Computed values

Within LAK, As4 Cd3 Li2 Si1 in I-42m is found to have a calculated excess of the least direct gap over the band gap in LAK of 0.00 eV.
Within LAK, RbNa2Bi in Pmmn is found to have a calculated excess of the least direct gap over the band gap in LAK of 0.00 eV.
Within LAK, Cr2 S2 Se1 in C2/c is found to have a calculated excess of the least direct gap over the band gap in LAK of 0.13 eV.
Within LAK, IrPS in Pmn21 is found to have a calculated excess of the least direct gap over the band gap in LAK of 0.57 eV.